Calculations on PbMg3Zn2Se6 (No. 8) with r²SCAN yield a mean atomic volume of 24.9 Å³/atom.

With PET-MAD-S 1.6 (machine-learned potential), we obtain for NbSe (P63/mmc) (remark: without LO-TO splitting) a highest-frequency Γ mode without LO–TO splitting of 241 cm-1.

Calculations on ScAlO3 (No. 11) with PBEsol (remark: without LO-TO splitting) yield a highest-frequency Γ mode without LO–TO splitting of 796 cm-1.

With SOGGA, we obtain for Zr4Ta4AgAu3 (No. 107) an enthalpy of formation of -0.27 eV atom⁻¹.

Calculations on Ra2SrCaBr8 (No. 12) (+3% strain along [010], no Poisson relaxation) with HSE06 yield a theoretical minimum direct band gap of 5.189 eV, an E_strain of 3.355 meV per atom and a longitudinal stress in uniaxial tension (+) or compression (−) of 0.947 GPa.

Calculations on HfNb2Rh6Zn3 (Immm) with HSE06 yield an enthalpy of formation of -0.80 eV atom⁻¹.

Calculations on Cu2CdGeSe2S2 (P1) with HSE06 yield a theoretical band-gap energy of 1.26 eV.

With HSE06, we obtain for SnVGe2 (Pmc21) (on the lattice of SnSiGe2) a theoretical band-gap energy of 0.00 eV.